Computed values

1. Cu₂NiCa in R3̄m: DFT-r2SCAN mean Bader basin volume (Ca) 14.8 Å³, mean Bader basin volume (Ni) 18.7 Å³, mean Bader basin volume (Cu) 18.1 Å³
2. Ta₂MnMg₃N₆ in C2/m: DFT-r2SCAN mean Bader basin volume (Mg) 4.7 Å³, mean Bader basin volume (Mn) 9.0 Å³, mean Bader basin volume (Ta) 9.7 Å³, mean Bader basin volume (N) 14.0 Å³
3. C₇H₁₄Br₂O₃ in Pmn2₁: r2SCAN+rVV10 mean Bader basin volume (C) 8.1 Å³, mean Bader basin volume (H) 6.7 Å³, mean Bader basin volume (O) 13.7 Å³, mean Bader basin volume (Br) 35.7 Å³
4. AlRhZrMg in F4̄3m: DFT-r2SCAN mean Bader basin volume (Mg) 5.6 Å³, mean Bader basin volume (Zr) 15.5 Å³, mean Bader basin volume (Rh) 29.7 Å³, mean Bader basin volume (Al) 15.6 Å³
5. Ni6Ga8Si in R-3: DFT-r2SCAN mean Bader basin volume (Ni) 12.7 Å³, mean Bader basin volume (Ga) 14.0 Å³, mean Bader basin volume (Si) 13.1 Å³
6. PdBa₂As₂ in C2/m: r2SCAN+rVV10 mean Bader basin volume (Ba) 27.7 Å³, mean Bader basin volume (Pd) 24.2 Å³, mean Bader basin volume (As) 31.6 Å³
7. La2CoNi in P21/m: DFT-r2SCAN mean Bader basin volume (La) 25.9 Å³, mean Bader basin volume (Co) 21.6 Å³, mean Bader basin volume (Ni) 21.5 Å³
8. Mn₁₀ZrSi₂ in P2₁: DFT-r2SCAN mean Bader basin volume (Zr) 15.1 Å³, mean Bader basin volume (Mn) 13.4 Å³, mean Bader basin volume (Si) 16.1 Å³
9. FeHfGe in P6̄2m: DFT-r2SCAN mean Bader basin volume (Hf) 13.8 Å³, mean Bader basin volume (Fe) 14.0 Å³, mean Bader basin volume (Ge) 18.9 Å³
10. VPuCsS₄ in P2₁/m: r2SCAN+rVV10 mean Bader basin volume (Cs) 37.9 Å³, mean Bader basin volume (Pu) 20.3 Å³, mean Bader basin volume (V) 9.9 Å³, mean Bader basin volume (S) 30.3 Å³
11. Zn₄AgPt₃Ca₂ in P4̄m2: DFT-r2SCAN mean Bader basin volume (Ca) 13.8 Å³, mean Bader basin volume (Pt) 26.8 Å³, mean Bader basin volume (Ag) 19.8 Å³, mean Bader basin volume (Zn) 14.7 Å³
12. MoCr3Ga2C2 in P3m1: DFT-r2SCAN mean Bader basin volume (Mo) 13.8 Å³, mean Bader basin volume (Cr) 9.8 Å³, mean Bader basin volume (Ga) 17.5 Å³, mean Bader basin volume (C) 10.0 Å³
13. NpUCe₂N₄ in P2/m: DFT-r2SCAN mean Bader basin volume (Ce) 18.9 Å³, mean Bader basin volume (U) 17.2 Å³, mean Bader basin volume (Np) 17.8 Å³, mean Bader basin volume (N) 13.0 Å³
14. K₃Te₂S in P6̄2m: r2SCAN+rVV10 mean Bader basin volume (K) 23.6 Å³, mean Bader basin volume (Te) 54.7 Å³, mean Bader basin volume (S) 39.0 Å³
15. Bi₂ErO₄Br in P4/mmm: DFT-r2SCAN mean Bader basin volume (Er) 12.3 Å³, mean Bader basin volume (Bi) 20.1 Å³, mean Bader basin volume (O) 13.1 Å³, mean Bader basin volume (Br) 32.6 Å³
16. GaPd₆Sc in Cmmm: DFT-r2SCAN mean Bader basin volume (Sc) 9.8 Å³, mean Bader basin volume (Pd) 16.6 Å³, mean Bader basin volume (Ga) 12.1 Å³
17. RuNi₂La₂ in C2/c: DFT-r2SCAN mean Bader basin volume (La) 21.9 Å³, mean Bader basin volume (Ni) 16.5 Å³, mean Bader basin volume (Ru) 22.5 Å³
18. Co₅NiO₁₂ in P1̄: r2SCAN+U+rVV10 mean Bader basin volume (Ni) 6.7 Å³, mean Bader basin volume (Co) 6.7 Å³, mean Bader basin volume (O) 11.4 Å³
19. GaZn₃Mn in C2/c: DFT-r2SCAN mean Bader basin volume (Mn) 13.2 Å³, mean Bader basin volume (Zn) 14.3 Å³, mean Bader basin volume (Ga) 16.3 Å³
20. GaRh₄Ni₄ in I4/mmm: DFT-r2SCAN mean Bader basin volume (Ni) 10.8 Å³, mean Bader basin volume (Rh) 14.4 Å³, mean Bader basin volume (Ga) 11.0 Å³
21. Ga₆Ba₅F₂ in P3̄c1: DFT-r2SCAN mean Bader basin volume (Ba) 30.6 Å³, mean Bader basin volume (Ga) 32.8 Å³, mean Bader basin volume (F) 15.5 Å³
22. Au₃Ag in Cmmm: DFT-r2SCAN mean Bader basin volume (Ag) 15.5 Å³, mean Bader basin volume (Au) 18.1 Å³
23. AuFeF₆ in R3̄: r2SCAN+U mean Bader basin volume (Fe) 7.1 Å³, mean Bader basin volume (Au) 14.9 Å³, mean Bader basin volume (F) 14.3 Å³
24. MnCuCsCl₅ in C2/c: r2SCAN+U+rVV10 mean Bader basin volume (Cs) 35.1 Å³, mean Bader basin volume (Cu) 14.1 Å³, mean Bader basin volume (Mn) 11.5 Å³, mean Bader basin volume (Cl) 30.6 Å³